Calculated properties

We ran PET-MAD-S 1.6 (machine-learned potential) on rhombohedral Hf₂Zr₂N₃ in R3m, rhombohedral (uniaxial [0001] strain of +1.6%, laterally clamped) and found that its ΔE vs. the undeformed cell is 3.501 meV per atom and its σ (uniaxial, tension positive) is 5.236 GPa.
We ran rev-vdW-DF2 on GaAlSe3 in Cmc21 (+2.4% biaxial strain in the (010) plane, other dimensions held) and found that its electron band mass is 0.12 m_e.
When tetragonal Na₂InH₅ in P4/mmm, tetragonal is calculated with AFQMC, the cohesive energy per atom is 2.007 eV per atom.
When orthorhombic Ag₂BiAsSe₄ in Imma, orthorhombic is calculated with DFT-HSE06 (remark: doubtful), the calculated lowest direct bandgap is 1.326 eV.
When orthorhombic LuMnAl in Imma, orthorhombic is calculated with DFT-PBEsol, the ΔEf is -0.26 eV per atom.
When IrO2 in P42/mnm (+2.25% shear strain between [100] and [001]) is calculated with r2SCAN+SOC, the calculated bandgap energy is 0.00 eV. Measurements on unstrained IrO2 (rutile, P42/mnm) find a band gap of 0 eV (metallic, no gap).
We ran DFT-r2SCAN on Pb2Ti4O9F2 in C2/m (-2% biaxial strain in the (010) plane) and found that its electron band mass is 1.74 m_e.
We ran AM05 on Fe5Si7 in I4mm (-3% biaxial strain in the (001) plane) and found that its DOS within ~0.4 eV of EF is 0.803 states/eV per atom, its spin polarization around the Fermi energy is -20.69 % and its maximum local spin moment is 0.506 Bohr magnetons.